Calculated properties

Compound & Symmetry & System & expt. & Theory & Remark & E$_{f}$ [eV/atom] \\
\hline
Cu2 O4 Sn1 & No. 227 & - & - & DFT (PBEsol) & doubtful: it includes the strain energy of another functional's geometry & -0.90 \\
Hf2V3Si & P63/mmc & - & - & DFT (PBE) & - & -0.31 \\
KBiTi2O6 & Amm2 & - & - & DFT (PBE) & - & -2.45 \\
Bi2 S1 Te2 & No. 166 & - & - & MACE-MPA-0+D3(BJ) (machine-learned potential) & - & -0.35 \\
CuZn2O3 & Cm & - & - & DFT (PBEsol) & - & -1.11 \\
fluorite-type lead(II) fluoride & - & relaxed from Aea2 & formation enthalpy -161.6 kcal/mol (β, 298 K) & PET-MAD-S 1.6 (machine-learned potential) & - & -2.60 \\
ordered Ta$_{0.5}$Nb$_{0.5}$P & No. 44 & - & - & PET-OMat-S (machine-learned potential) & - & -0.95 \\
CuNi7C2 & P4/mmm & - & - & DFT-LDA & - & 0.24 \\
Nb4AsP3 & Pmm2 & - & - & SevenNet-l3i5 (machine-learned potential) & - & -0.91 \\
In4NSb3 & P3m1 & - & - & PBE+D3(BJ) & - & 0.24 \\
BSb (boron antimonide) & No. 187 & - & - & DFT-LDA & doubtful: it includes the strain energy of another functional's geometry & 0.89 \\
K2 Nb1 O6 Ta1 & No. 225 & - & - & DFT (PBEsol) & - & -2.70 \\
Mo1 O6 Pb1 Sn1 & No. 149 & - & - & r2SCAN meta-GGA & - & -1.85 \\
As1 Bi2 Ga3 & No. 156 & - & - & SevenNet-0 (machine-learned potential) & - & -0.07 \\
Al1 Ga2 N2 Sb1 & No. 156 & - & - & DFT (PBE) & - & -0.46 \\
Cu2 P1 S2 Y1 & No. 139 & - & - & DFT (PBEsol) & - & -0.54 \\